HSE predicts that MgSnSe₂ (R3̄m) has a theoretical smallest direct gap of 0.938 eV.
MS-PBEl gives CaAgPtGe₂ (I4̄m2) a density of states within about 0.2 eV of the Fermi level of 0.434 states/eV per atom.